Simulation summary

ordered Sn0.75Ge0.25S0.75Se1.25 (Pm, no. 6), Te replacing Se (site 1 of 5), 1 in 10; r²SCAN+D3(BJ); calculated maximum gap around the Fermi energy: 0.237 eV; calculated occupied-unoccupied gap: 0.237 eV
CsAgCdTe2 (I-4m2), Bi substituting for Te, 25% Bi; DFT (PBEsol); calculated maximum gap around the Fermi energy: 0.580 eV; calculated occupied-unoccupied gap: 0.000 eV
IrPd2Te6(10-10) slab (P-31m, no. 162), 18.5 Å film; HISS; calculated E_g: 0.00 eV
K4Re2OCl10 (Fmmm), W substituting for Re, 1 in 4; hybrid DFT (HSE06) (remark: not the ground state; doubtful: the cells may be in different spin or electronic states, so their differences needn't come from the stated change); calculated maximum gap around the Fermi energy: 0.871 eV; calculated occupied-unoccupied gap: 0.361 eV; highest spin magnetic moment among all atomic sites: 1.302 μB